Computed values

compound; symmetry; system; method; PBEsol decomposition energy ΔE_decomp (compound minus competing-phase mixture) [meV/atom]
AgAl24Ti7; P4/mmm; compare: mixture; PBEsol against the same mixture relaxed again; 21
HfTaAs; Pnma; compare: mixture; PBEsol against the same mixture relaxed again; -68